| Formula | Symmetry | System | Method | Result |
|---|---|---|---|---|
| CrNbS4 | - | 2D form | GGA-PBE | unit-cell edge length a 3.225 Å; lattice parameter b 5.563 Å; mean nearest-neighbour (NN) spacing 2.357 Å; thickness between the outermost atoms 3.140 Å |
| Cu6GaPb | Pmm2 | uniaxial [100] strain of -2% | GGA-PBEsol | unit-cell edge length a 4.128 Å; lattice parameter b 5.663 Å; lattice constant c 4.641 Å; calculated density 10.07 g/cm3; mean nearest-neighbour (NN) spacing 2.549 Å; d_min(Ga–first shell) 2.553 Å |
| La4N3F3 | P2/m | - | GGA-PBE | unit-cell edge length a 6.491 Å; lattice parameter b 3.926 Å; lattice constant c 7.091 Å; calculated density 6.016 g/cm3; mean nearest-neighbour (NN) spacing 2.440 Å; conventional unit cell angle β 91.18 ° |
| InSc3O6 | R3 | ε_biax = -1% in the (0001) plane | GGA-PBE | unit-cell edge length a 5.364 Å; lattice constant c 14.64 Å; calculated density 4.720 g/cm3; mean nearest-neighbour (NN) spacing 2.075 Å; d_min(Sc–first shell) 2.062 Å; maximum first-shell bond length around scandium 2.216 Å |